Calculated properties

compound & space group & case & functional & remark & result \\
\hline
4H-SiC & - & complex of a vanadium atom occupying a Si lattice site and a Cl atom occupying a C lattice site, 4H polytype, charge +2, spin 1, on the quasi-cubic site of C and the quasi-cubic site of Si, about C3v symmetry, nucleus: V with 4 C at 1.98 to 2.41 Å and 1 Cl at 2.35 Å, part of the defect and with the most spin & HSE06 hybrid DFT & - & net spin on the atom (in its Voronoi cell) 1.797 electrons; net s spin on the atom (in its PAW sphere) 0.013 electrons; net p spin on the atom (in its PAW sphere) 0.005 electrons; net d spin on the atom (in its PAW sphere) 1.729 electrons \\
HfZrO4 & Pc & Sc on Hf's site next to a vacancy of O, polar orthorhombic phase, Hf and Zr in alternate (001) planes, charge +2, spin 1/2, on the O site with 2 Hf and 1 Zr at a mean 2.11 Å, about C1 symmetry, nucleus: Sc with 6 O at 2.05 to 2.24 Å, part of the defect, 2.24 Å from the atom with the most spin & HSE06 hybrid DFT & - & net spin on the atom (in its Voronoi cell) -0.008 electrons; net s spin on the atom (in its PAW sphere) -0.001 electrons; net p spin on the atom (in its PAW sphere) -0.001 electrons; net d spin on the atom (in its PAW sphere) -0.008 electrons \\
tetragonal rutile SnO$_{2}$ & - & Zn-Zn pair (Zn$_{\mathrm{Sn}}$–Zn$_{\mathrm{Sn}}$), charge -3, spin 1/2, about Cs symmetry, nucleus: Sn with 6 O at 2.02 to 2.09 Å, 4.84 Å from the atom with the most spin, mean of 2 alike & HSE06 hybrid DFT & - & net spin on the atom (in its Voronoi cell) 0.000 electrons \\
diamond cubic Si & Fd-3m & Pt on Si's site next to S on Si's site, charge -1, spin 1/2, about Cs symmetry, nucleus: Si with 1 Pt at 2.35 Å and 3 Si at 2.35 to 2.37 Å, 2.35 Å from the atom with the most spin, mean of 2 alike & r2SCAN on HSE06 geometries & this charge is never the stable one & net spin on the atom (in its Voronoi cell) 0.139 electrons \\
alpha-Al2O3 & R-3c & Ir on Al's site, charge +3, spin 3/2, about C3 symmetry, nucleus: Ir with 6 O at 1.87 to 1.94 Å, part of the defect and with the most spin & r2SCAN on HSE06 geometries & - & net spin on the atom (in its Voronoi cell) 1.442 electrons \\
InP & - & C-C pair (C$_{\mathrm{P}}$–C$_{\mathrm{P}}$), charge +1, spin 1/2, about Cs symmetry, nucleus: In with 3 P at 2.55 to 2.60 Å, with the most spin, mean of 2 alike & HSE06 hybrid DFT & this charge is never the stable one & net spin on the atom (in its Voronoi cell) 0.179 electrons; net s spin on the atom (in its PAW sphere) 0.040 electrons; net p spin on the atom (in its PAW sphere) 0.087 electrons; net d spin on the atom (in its PAW sphere) 0.005 electrons \\
rutile TiO2 & P42/mnm & Os on Ti's site, charge +1, spin 3/2, about D2h symmetry, nucleus: Os with 6 O at 1.94 to 1.96 Å, part of the defect and with the most spin & PBEsol on HSE06 geometries & - & net spin on the atom (in its Voronoi cell) 1.716 electrons \\
GaP & - & vacancy-Si pair (V$_{\mathrm{P}}$–Si$_{\mathrm{Ga}}$), charge +1, spin 1/2, about Cs symmetry, nucleus: P with 1 Si at 2.29 Å and 3 Ga at 2.39 Å, 2.29 Å from the atom with the most spin & HSE06 hybrid DFT & this charge is never the stable one & net spin on the atom (in its Voronoi cell) 0.039 electrons; net s spin on the atom (in its PAW sphere) 0.003 electrons; net p spin on the atom (in its PAW sphere) 0.017 electrons; net d spin on the atom (in its PAW sphere) 0.003 electrons \\
beta-Si$_{3}$N$_{4}$ & - & Ti-P pair (Ti$_{\mathrm{Si}}$–P$_{\mathrm{Si}}$), charge 0, spin 1/2, about C1 symmetry, nucleus: Ti with 4 N at 1.91 to 1.98 Å, part of the defect and with the most spin & DD-PBE0 on HSE06 geometries & - & net spin on the atom (in its Voronoi cell) 0.827 electrons \\
zircon-type HfSiO$_{4}$ & - & F-Al pair (F$_{\mathrm{O}}$–Al$_{\mathrm{Si}}$), charge -1, spin 1/2, about Cs symmetry, nucleus: Si with 4 O at 1.60 to 1.63 Å, 3.64 Å from the atom with the most spin, mean of 2 alike & HSE06 hybrid DFT & this charge is never the stable one & net spin on the atom (in its Voronoi cell) 0.008 electrons; net p spin on the atom (in its PAW sphere) 0.003 electrons; net d spin on the atom (in its PAW sphere) 0.002 electrons \\
monoclinic ZrO$_{2}$ & - & F-Cl pair (F$_{\mathrm{O}}$–Cl$_{\mathrm{O}}$), charge -1, spin 1/2, on the O site with 3 Zr at a mean 2.09 Å and the O site with 3 Zr at a mean 2.09 Å, about C1 symmetry, nucleus: Zr with 7 O at 2.06 to 2.26 Å, 3.19 Å from the atom with the most spin & DD-PBE0 on HSE06 geometries & this charge is never the stable one & net spin on the atom (in its Voronoi cell) 0.145 electrons \\
sinoite (Si$_{2}$N$_{2}$O) & - & N-B pair (N$_{\mathrm{O}}$–B$_{\mathrm{Si}}$), charge -1, spin 1/2, about C1 symmetry, nucleus: Si with 1 O at 1.63 Å and 3 N at 1.70 to 1.75 Å, 3.93 Å from the atom with the most spin & HSE06 hybrid DFT & - & net spin on the atom (in its Voronoi cell) 0.005 electrons; net s spin on the atom (in its PAW sphere) 0.001 electrons; net p spin on the atom (in its PAW sphere) 0.002 electrons; net d spin on the atom (in its PAW sphere) 0.001 electrons \\
monoclinic HfO$_{2}$ & - & Zr-Ti pair (Zr$_{\mathrm{Hf}}$–Ti$_{\mathrm{Hf}}$), charge -2, spin 1, about C1 symmetry, nucleus: Hf with 7 O at 2.05 to 2.27 Å, 3.39 Å from the atom with the most spin & HSE06 hybrid DFT & - & net spin on the atom (in its Voronoi cell) 0.010 electrons; net d spin on the atom (in its PAW sphere) 0.009 electrons \\
hexagonal La$_{2}$O$_{3}$ & - & vacancy-Si pair (V$_{\mathrm{La}}$–Si$_{\mathrm{La}}$), charge -1, spin 1/2, about C1 symmetry, nucleus: Si with 4 O at 1.63 to 1.68 Å and 1 La at 3.25 Å, part of the defect, 3.85 Å from the atom with the most spin & HSE06 hybrid DFT & this charge is never the stable one & net spin on the atom (in its Voronoi cell) 0.000 electrons \\
GaAs & - & Fe at an interstitial site, charge +1, spin 3/2, about C3v symmetry, nucleus: Ga with 4 As at 2.45 to 2.47 Å, 4.74 Å from the atom with the most spin, mean of 3 alike & DD-PBE0 on HSE06 geometries & - & net spin on the atom (in its Voronoi cell) 0.005 electrons \\
zinc-blende SiGe & F-43m & interstitial Mn, an ordered alloy, charge +2, spin 5/2, about Td symmetry, nucleus: Si with 4 Ge at 2.40 to 2.47 Å and 1 Mn at 2.51 Å, 2.51 Å from the atom with the most spin, mean of 4 alike & PBEsol on HSE06 geometries & - & net spin on the atom (in its Voronoi cell) 0.074 electrons \\
AlN & - & Ta atom occupying an Al lattice site, charge 0, spin 1, about C3v symmetry, nucleus: Al with 4 N at 1.87 to 1.91 Å, 3.31 Å from the atom with the most spin, mean of 3 alike & r2SCAN on HSE06 geometries & - & net spin on the atom (in its Voronoi cell) 0.012 electrons \\
GaN & - & Fe-Cd pair (Fe$_{\mathrm{Ga}}$–Cd$_{\mathrm{Ga}}$), charge 0, spin 2, about C1 symmetry, nucleus: Cd with 4 N at 2.16 to 2.24 Å, part of the defect, 3.2 Å from the atom with the most spin & PBEsol on HSE06 geometries & - & net spin on the atom (in its Voronoi cell) 0.004 electrons \\
diamond (C) & - & Tc at a substitutional site, charge 0, spin 1/2, about D2d symmetry, nucleus: C with 4 C at 1.51 to 1.56 Å, 2.57 Å from the atom with the most spin, mean of 4 alike & r2SCAN on HSE06 geometries & - & net spin on the atom (in its Voronoi cell) 0.025 electrons \\
cubic Y$_{2}$O$_{3}$ & - & Ca-Ca pair (Ca$_{\mathrm{Y}}$–Ca$_{\mathrm{Y}}$), charge -1, spin 1/2, on the Y site with 6 O at a mean 2.28 Å and the Y site with 6 O at a mean 2.28 Å, about C1 symmetry, nucleus: Y with 6 O at 2.23 to 2.32 Å, 2.32 Å from the atom with the most spin & r2SCAN on HSE06 geometries & this charge is never the stable one & net spin on the atom (in its Voronoi cell) -0.010 electrons \\
α-quartz SiO$_{2}$ & - & K-Ga pair (K$_{\mathrm{i}}$–Ga$_{\mathrm{Si}}$), charge +1, spin 1/2, about C1 symmetry, nucleus: Si with 4 O at 1.59 to 1.69 Å, 1.69 Å from the atom with the most spin & PBEsol on HSE06 geometries & HSE06, which gave the structure, may spread the hole too far & net spin on the atom (in its Voronoi cell) -0.006 electrons \\